Calculated properties

formula & space group & method & result \\
\hline
KUNbO6 & Pnma & r2SCAN & average Bader charge of K 0.89 e; average Bader charge of U 3.05 e; average Bader charge of Nb 2.89 e; average Bader charge of O -1.14 e \\
Ru2HfAl & Fm-3m & r2SCAN & σ_abs/V for a small spherical nanoparticle in water at λ = 400–700 nm 12 μm²/μm³; σ_abs/V for a small spherical nanoparticle in water at λ = 700–1350 nm 9.1 μm²/μm³ \\
FrIBr2 & R-3m & r2SCAN+rVV10 & n(I 5p) per atom summed over filled states 4.9; DOS-weighted average of E − E_VBM over occupied I 5p states -1.85 eV; n(Br 4p) per atom summed over filled states 5.5; DOS-weighted average of E − E_VBM over occupied Br 4p states -1.72 eV \\
K5SbO5 & C2 & r2SCAN & average volume per atom 19.1 Å³ per atom \\
Tl3TeF & Pm-3m & r2SCAN+rVV10 & calculated direct gap Eg^dir 0.94 eV; calculated electronic band gap Eg with SOC included 0.09 eV \\
RbSm2CuSe4 & Cmcm & r2SCAN+rVV10 & Vzz(Rb) -1.30 ×10²¹ V/m²; quadrupole asymmetry parameter for rubidium 0.87; magnitude of the Rb quadrupole coupling constant 4.21 MHz; position of the highest-frequency peak in the rubidium NQR spectrum 2.35 MHz; Vzz(Cu) -2.40 ×10²¹ V/m²; quadrupole asymmetry parameter for copper 0.95 \\
Pu2BrF4 & R-3m & r2SCAN & net magnetization 1.57 μB per atom \\
Ti4PdIn & P4/mmm & r2SCAN & colour parameter L* 80; a* (CIELAB colour) 0.00; CIELAB b* (+ yellow, − blue) 7; CIE 1976 a,b chroma 7 \\
C22H24O16Pr2 & P-1 & r2SCAN+rVV10 & average atomic basin volume of praseodymium from Bader analysis 16.4 Å^3; average atomic basin volume of hydrogen from Bader analysis 5.2 Å^3; average atomic basin volume of carbon from Bader analysis 9.0 Å^3; average atomic basin volume of oxygen from Bader analysis 16.3 Å^3 \\
Rb3Pu2HfTe6 & C2/m & r2SCAN+rVV10 & n(Rb 4p) per atom summed over filled states 6.0; DOS-weighted average of E − EF over occupied Rb 4p states -12.64 eV; n(Pu 6d) per atom summed over filled states 1.9; n(Pu 5f) per atom summed over filled states 5.6; DOS-weighted average of E − EF over occupied Pu 5f states -0.91 eV; n(Hf 5d) per atom summed over filled states 2.7 \\
Sr3BiV3O12 & C2/m & r2SCAN & n(Bi 6s) per atom summed over filled states 1.8; DOS-weighted average of E − E_VBM over occupied Bi 6s states -8.07 eV; n(Bi 6p) per atom summed over filled states 1.2; DOS-weighted average of E − E_VBM over occupied Bi 6p states -3.75 eV; n(V 3d) per atom summed over filled states 3.0; DOS-weighted average of E − E_VBM over occupied V 3d states -3.08 eV \\
Rb2PtRh2S4 & Fmmm & HSE06 & calculated E_gap 0.84 eV \\
Ag6TaVSe8 & P-4m2 & r2SCAN+rVV10 & n(Se 4p) per atom summed over filled states 4.6; DOS-weighted average of E − E_VBM over occupied Se 4p states -3.04 eV \\
Ba2CuAg3Sb4 & P-4m2 & r2SCAN+rVV10 & average volume per atom 26.0 Å³ per atom \\
CrFeAs & F-43m & r2SCAN & λ_dip (reflectance) 530 nm; R at the reflectance dip 40 % \\
NbPt5Zn & P4/mmm & r2SCAN & resistivity–mean free path product along the worst axis 47.4 ×10⁻¹⁶ Ω m² \\